First-principles data

NaAg2Be2F7 (space group R32, no. 155) by r²SCAN → mean Bader charge (Na) 0.92 e, mean Bader charge (Ag) 0.77 e, mean Bader charge (Be) 1.78 e, mean Bader charge (F) -0.86 e
Rb2FeCrF6 (space group I4/mmm, no. 139) by r2SCAN+U → mean Bader charge (Rb) 0.90 e, mean Bader charge (Fe) 1.59 e, mean Bader charge (Cr) 1.58 e, mean Bader charge (F) -0.83 e
KNiIrBr6 (space group P312, no. 149) by r2SCAN+U+rVV10 → mean Bader charge (K) 0.86 e, mean Bader charge (Ni) 1.01 e, mean Bader charge (Ir) 0.72 e, mean Bader charge (Br) -0.43 e
NiIrSi2 (space group Pmm2) by r²SCAN → mean Bader charge (Ni) -0.40 e, mean Bader charge (Ir) -1.51 e, mean Bader charge (Si) 0.95 e
C49-TiSi2 by r²SCAN → mean Bader charge (Ti) 1.25 e, mean Bader charge (Si) -0.63 e
Zr4IrCu (space group Cmmm) by r²SCAN → mean Bader charge (Ir) -2.27 e, mean Bader charge (Cu) -0.97 e
La12AlGe5 (space group Immm, no. 71) by r²SCAN → mean Bader charge (La) 0.85 e, mean Bader charge (Al) -2.04 e, mean Bader charge (Ge) -1.62 e
MoSe4Br (space group P-1) by r2SCAN+rVV10 → mean Bader charge (Mo) 1.20 e, mean Bader charge (Se) -0.18 e, mean Bader charge (Br) -0.48 e
C15H14N2O2 (space group Pc, no. 7) by r2SCAN+rVV10 → mean Bader charge (C) 0.24 e, mean Bader charge (H) 0.10 e, mean Bader charge (O) -1.21 e, mean Bader charge (N) -1.32 e
HfVIr (space group Imma, no. 74) by r²SCAN → mean Bader charge (Hf) 1.53 e, mean Bader charge (V) 0.57 e, mean Bader charge (Ir) -2.11 e
C12H17N3O3 (space group P-1) by r2SCAN+rVV10 → mean Bader charge (C) 0.26 e, mean Bader charge (H) 0.09 e, mean Bader charge (O) -0.78 e, mean Bader charge (N) -0.78 e
LaNi3Pt2 (space group Cmmm) by r²SCAN → mean Bader charge (La) 1.64 e, mean Bader charge (Ni) 0.00 e, mean Bader charge (Pt) -0.82 e
Pu2O(AsO4)2 (space group C2221) by r2SCAN+U → mean Bader charge (Pu) 2.63 e, mean Bader charge (As) 2.88 e, mean Bader charge (O) -1.22 e
VNi12Sb3 (space group P4/mmm) by r²SCAN → mean Bader charge (V) 1.15 e, mean Bader charge (Ni) -0.17 e, mean Bader charge (Sb) 0.28 e
Hg3TeS2F6 (space group P-3m1) by r2SCAN+rVV10 → mean Bader charge (Hg) 0.78 e, mean Bader charge (Te) 2.78 e, mean Bader charge (S) -0.31 e, mean Bader charge (F) -0.75 e
MoP3O9 (space group Cc) by r2SCAN+U → mean Bader charge (Mo) 2.17 e, mean Bader charge (P) 3.90 e, mean Bader charge (O) -1.54 e